Calculated properties

formula	method	remark	bond dissociation enthalpy at 298 K [kJ/mol]	Gibbs energy of reaction at 298 K and 1 bar [kJ/mol]	Gibbs energy of reaction at 500 K and 1 bar [kJ/mol]	Gibbs energy of reaction at 700 K and 1 bar [kJ/mol]
gas-phase reaction WF2(OH)4 → WF2(OH)3 + OH	ωB97M-V//PBE0-D3(BJ)	not checked against measurements	341.2	293	261	229